Computed values

- trigonal MgSc2HfO6 in P-3m1, constrained to the MgAl2HfO6 lattice: r2SCAN electron effective mass m* 0.87 m_0
- rhombohedral GeSb2S4 in R3m: r2SCAN+rVV10 (remark: doubtful: the gap is so narrow that the bands may be inverted) electron effective mass m* 0.28 m_0
- MgZn2O3 in C2/m: PBEsol electron effective mass m* 0.23 m_0
- γ-tin nitride: revTPSS electron effective mass m* 0.08 m_0
- PbFCl-type BaFI, -2.25% [110] uniaxial strain, lateral dimensions fixed: PBEsol electron effective mass m* 0.46 m_0
- rhombohedral ScGa2AlO6 in R3: r2SCAN electron effective mass m* 0.39 m_0
- rhombohedral InYN2 in R3m: TPSS electron effective mass m* 0.12 m_0
- monoclinic PtBrCl in Cc: PBE electron effective mass m* 0.61 m_0
- trigonal MgHgZn2S4 in P3m1: PBE electron effective mass m* 0.15 m_0
- W3MoSe8 in P-6m2, +1% uniaxial strain along [11-20]: GFN1-xTB (tight binding) (remark: doubtful) electron effective mass m* 1.06 m_0
- monoclinic Ti3GeO8 in Cm: PBEsol (remark: doubtful) electron effective mass m* 0.85 m_0
- monoclinic ordered Ge0.25Si0.75O2 in C2/m, ε_biax = +2% in the (100) plane, all other strains zero: PBE electron effective mass m* 0.38 m_0